LaZnKH6 [P3m1, No. 156], strained +4.5% in shear between [0001] and [1-100] | r2SCAN+D3(BJ)-ATM | lowest optical phonon at the zone centre (negative if imaginary): 108.9 cm⁻¹ | mean electronic relative permittivity: 5.957
cubic perovskite CsCaCl3 [Pm-3m], -1.5% biaxial strain in the (110) plane | PET-MAD-S 1.6+D3(BJ) (machine-learned potential) | lowest optical phonon at the zone centre (negative if imaginary): 52.83 cm⁻¹
hexagonal-diamond germanium [P63/mmc, No. 194] | r2SCAN | lowest optical phonon at the zone centre (negative if imaginary): 57.87 cm⁻¹
antimony selenide, ultrathin sheet | PBEsol | lowest optical phonon at the zone centre (negative if imaginary): 52.60 cm⁻¹
CaLi4Se2I2 [P4/mmm, No. 123], constrained to the Li4SrSe2I2 lattice | PBEsol | lowest optical phonon at the zone centre (negative if imaginary): 35.21 cm⁻¹ | mean electronic relative permittivity: 4.104 | long-wavelength refractive index (mean over directions): 2.026 | birefringence (extraordinary less ordinary index): 0.047
In2PSb [P3m1, No. 156] | PBE | lowest optical phonon at the zone centre (negative if imaginary): 39.35 cm⁻¹
wurtzite gallium antimonide [P63mc, No. 186], -1% axial strain in the [0001] direction | MACE-MPA-0+D3(BJ) (machine-learned potential) | lowest optical phonon at the zone centre (negative if imaginary): 44.55 cm⁻¹
As2Te2S [R3m, No. 160] | MACE-MPA-0+D3(BJ) (machine-learned potential) | lowest optical phonon at the zone centre (negative if imaginary): 12.57 cm⁻¹